DFT results

[PBE] tetragonal Ga4Al2P3As3 [P-4m2]: lattice constant a = 3.977 Å, lattice constant c = 16.86 Å, density = 4.053 g/cm³, mean distance to the nearest neighbour = 2.418 Å
[GFN1-xTB (tight binding)] orthorhombic PbSi7 [Amm2]: lowest optical phonon at the zone centre (negative if imaginary) = 19.54 cm⁻¹
[PBEsol] rhombohedral Y3Au4 [R-3]: energy of formation = -0.9 eV per atom
[HSE06@PBE] SnGe3S2Se2 [Pm], +1.6% biaxial strain in the (001) plane: calculated smallest direct gap = 1.597 eV
[vdW-DF-cx] tetragonal GeSn3O8 [P-4m2]: calculated smallest direct gap = 1.634 eV
[HSE06@PBE] Na6LiAgS4 [C2/m], +2% biaxial strain in the (010) plane: calculated smallest direct gap = 3.461 eV
[PBEsol] hexagonal Cd3BiPAs2 [P-6m2], on the lattice of Mg3BiPAs2: mean distance to the nearest neighbour = 2.601 Å, mean distance from the Cd site to its first shell of neighbours = 2.656 Å
[PET-OMat-S (machine-learned potential)] cubic IrPt [Pm-3m]: volume = 15 Å³ per atom